Calculated properties

We ran PBEsol on Si: the Si(001) surface with 2 N, 1 O and 1 H added, and 1 Si removed, structure 98a5ab and found that its energy from the start is -0.07 eV.

We ran DFT-r2SCAN on HfO2: monoclinic HfO2 with 1 F, 1 La and 1 O added, and 1 Hf removed, in charge state −2, structure dff08c and found that its energy from the start is -0.31 eV.

We ran PBEsol on Ge: germanium with 4 O and 1 Sn added, and 1 Ge removed, structure 14b71f and found that its energy from the start is -1.75 eV.

When SiO2: α-quartz with 1 B and 2 N added, and 1 O and 1 Si removed, structure 755a5a is calculated with PBEsol, the energy from the start is -0.28 eV.

When SiC: 4H-SiC with 2 Al and 1 C added, and 3 Si removed, in charge state −2, structure 25cf6b is calculated with DFT-r2SCAN, the energy from the start is -0.43 eV.

When GaN: GaN with 1 Mg, 2 O and 1 H added, and 1 N removed, in charge state −2, structure 14b570 is calculated with PBEsol, the energy from the start is -1.07 eV.

We ran PBEsol on Ru: the Ru(0001) surface with 1 C, 2 N and 2 H added, structure c2f81f and found that its energy from the start is -0.17 eV.

When MgO: MgO with 3 N added, in charge state +1, structure b04638 is calculated with PBEsol, the energy from the start is -4.43 eV.